Task: estimate the PBE result for EuSrSeTe (R3m).
Answer: volume 33.0 Å³ per atom

Task: estimate the LDA result for Zr5TiN6 (C2/m).
Answer: density of states within about 0.4 eV of the Fermi level 0.348 states/eV per atom

Task: estimate the LDA result for CoNi2Ru (P3m1) (remark: doubtful: it includes the strain energy of another functional's geometry).
Answer: energy of formation 0.13 eV per atom

Task: estimate the LDA result for In5P2As3 (Imm2) ((010) plane strained biaxially by +0.75%).
Answer: volume 26.8 Å³ per atom

Task: estimate the PBEsol result for Cu2InAlO4 (P-3m1) ((10-10) plane strained biaxially by +3%) (remark: doubtful).
Answer: energy relative to the unstrained cell 20.15 meV/atom and mean in-plane stress, positive in tension 9.401 GPa

Task: estimate the RPBE result for Bi2InGaO6 (P-6m2) (remark: doubtful: it includes the strain energy of another functional's geometry).
Answer: energy of formation -1.21 eV per atom

Q: What does PET-OMat-S (machine-learned potential) give for CoAl5 (P2/m)?
A: The bulk modulus is 100 GPa.

Task: estimate the GW (G0W0@PBE) result for orthorhombic germanium(II) sulfide (uniaxial strain ∥ [010]: +2%).
Answer: theoretical band gap 1.42 eV
As measured, unstrained GeS (Pnma) has a band gap of 1.65 eV.

Task: estimate the PBE result for Ag5CuSn2 (Pmm2) (-1.5% uniaxial strain along [100]) (remark: doubtful).
Answer: energy relative to the unstrained cell 1.318 meV/atom

Q: What does LDA (VWN) give for Fe2Mn (P-3m1) (remark: not the ground state)?
A: The net moment is 0.00 μB per atom.

Task: estimate the PET-OMat-S (machine-learned potential) result for BiAlO3 (R3m).
Answer: volume 11.5 Å³ per atom

Task: estimate the PET-OMAD-S (machine-learned potential) result for Al3PAsSb (P3m1) (remark: without LO-TO splitting).
Answer: top optical phonon 415 cm⁻¹